A (031)-oriented surface of Ag1 In1 Te3 Zn1 (C222) was studied in r2SCAN, where its surface energy per unit area equals 0.29 J m-2.